Simulation summary

[HISS] O vacancy with added H near the interface of SiO2 on the polar faces of 4H-SiC, 3.1 Å from interface 1 on the amorphous SiO2 side, Si-face (0001) 4H-SiC/SiO2 interface (remark: one site in one model; the same calculation in HSE06 missed its lab check): position of the +1/0 charge transition level relative to the valence-band maximum of 4H-SiC = 2.93 eV